Computed values

Within r2SCAN+rVV10, a free-standing (11-20) film of 6 cation layers cut from α (corundum, R-3c) Al2O3 (indexed on a 4.8 × 4.8 × 13.0 Å cell, with 2 NH3 taken up on each face per 36 Å² cell) (remark: the same calculation in HSE06 missed its lab check; sensitive to the arrangement of H; the k-mesh can miss a band edge) is found to have an ionisation energy (from the bulk band edge, mean of both faces) of 5.52 eV. a free-standing (-111) slab of monoclinic (P21/c) Hf0.5Zr0.5O2 with 2 cation layers (Hf and Zr in alternate planes, bare) was studied in one-shot HSE06 on r2SCAN+rVV10 orbitals and geometries (remark: not checked against measurements; the k-mesh can miss a band edge), where its ionisation energy (face with the higher vacuum level) equals 7.55 eV, its ionisation energy (face with the lower vacuum level) equals 7.50 eV, its electron affinity (face with the higher vacuum level) equals 2.09 eV, its electron affinity (face with the lower vacuum level) equals 2.04 eV and its calculated band gap (counting any surface states) equals 5.46 eV. a free-standing (110)-oriented film of polar orthorhombic HfO2 (Pmn21, 2 cation layers thick) (indexed on a 3.4 × 5.1 × 3.8 Å cell, bare) was studied in HSE06 on r2SCAN+rVV10 geometries (remark: not checked against measurements; the k-mesh can miss a band edge), where its ionisation energy (mean of both faces) equals 7.43 eV, its electron affinity (mean of both faces) equals 2.04 eV and its calculated band gap (counting any surface states) equals 5.40 eV. Within one-shot HSE06 on r2SCAN+rVV10 orbitals and geometries, a freestanding (100)-oriented ZrO2 thin film 6 cation layers thick, cut from the ferroelectric orthorhombic Pca2_1 phase (polar axis c, 1×2 cell, bare, doped with 2 Gd for Zr and 1 O vacancy per 51 Å² cell, dopants in the middle layers) (remark: not checked against measurements; the doped film is only metastable; the k-mesh can miss a band edge; 4f levels left out) is found to have an ionisation energy (face with the higher vacuum level) of 8.35 eV, an ionisation energy (face with the lower vacuum level) of 8.01 eV, an electron affinity (face with the higher vacuum level) of 3.44 eV, an electron affinity (face with the lower vacuum level) of 3.10 eV and a calculated band gap (counting any surface states) of 4.91 eV. a freestanding (011)-oriented ZrO2 thin film 8 cation layers thick, cut from the ferroelectric orthorhombic Pca2_1 phase (polar axis c, with 1 × (F⁻ added on the positive face and O replaced by F on the negative face) per 38 Å² cell) was studied in HSE06 on r2SCAN+rVV10 geometries (remark: not checked against measurements; the k-mesh can miss a band edge), where its ionisation energy (polarization's positive face) equals 8.94 eV, its ionisation energy (polarization's negative face) equals 6.80 eV, its electron affinity (polarization's positive face) equals 4.01 eV, its electron affinity (polarization's negative face) equals 1.88 eV and its calculated band gap (counting any surface states) equals 4.92 eV. a free-standing (001) film of 7 cation layers cut from α-PbO2-type (Pbcn) SnO2 (indexed on a 4.7 × 5.7 × 5.2 Å cell, bare) was studied in one-shot HSE06 on r2SCAN+rVV10 orbitals and geometries (remark: this method missed its lab check; the k-mesh can miss a band edge), where its ionisation energy (from the bulk band edge, mean of both faces) equals 9.24 eV. a free-standing (112) film of 6 cation layers cut from anatase (I41/amd) TiO2 (with 1 × (O replaced by 2 Cl) on each face per 29 Å² cell) was studied in r2SCAN+rVV10 (remark: not checked against measurements; the k-mesh can miss a band edge), where its ionisation energy (mean of both faces) equals 8.05 eV, its electron affinity (mean of both faces) equals 5.98 eV and its calculated band gap (counting any surface states) equals 2.06 eV. Within r2SCAN+rVV10, a T-phase (P42/nmc) HfO2 (101) film with 6 layers of metal ions and vacuum on both sides (indexed on a 3.6 × 3.6 × 5.2 Å cell, bare, doped with 1 Al for Hf and 1 F for O per 45 Å² cell, dopants in the middle layers) (remark: not checked against measurements; the doped film is only metastable; the k-mesh can miss a band edge) is found to have an ionisation energy (face with the higher vacuum level) of 7.26 eV, an ionisation energy (face with the lower vacuum level) of 7.08 eV, an electron affinity (face with the higher vacuum level) of 2.66 eV, an electron affinity (face with the lower vacuum level) of 2.48 eV and a calculated band gap (counting any surface states) of 4.60 eV. Within HSE06 on r2SCAN+rVV10 geometries, an unsupported (10-10) nanosheet of 6 cation layers taken from the wurtzite polymorph of AlN (P6_3mc) (in-plane lattice relaxed, with areas as cut, bare) (remark: this method missed its lab check; the k-mesh can miss a band edge) is found to have an ionisation energy (from the bulk band edge, mean of both faces) of 6.70 eV. a free-standing (-111) slab of monoclinic (P21/c) HfO2 with 6 cation layers (bare, doped with 1 Ti for Hf per 44 Å² cell, dopants in the middle layers) was studied in r2SCAN+rVV10 (remark: not checked against measurements; the k-mesh can miss a band edge), where its ionisation energy (face with the higher vacuum level) equals 6.84 eV, its ionisation energy (face with the lower vacuum level) equals 6.74 eV, its electron affinity (face with the higher vacuum level) equals 3.95 eV, its electron affinity (face with the lower vacuum level) equals 3.85 eV and its calculated band gap (counting any surface states) equals 2.89 eV. a free-standing (0001) film of 5 cation layers cut from layered hexagonal (P63/mmc) GaN (indexed on a 3.3 × 3.3 × 4.7 Å cell, bare) was studied in r2SCAN+rVV10 (remark: the same calculation in HSE06 missed its lab check; the k-mesh can miss a band edge), where its ionisation energy (from the bulk band edge, mean of both faces) equals 5.00 eV.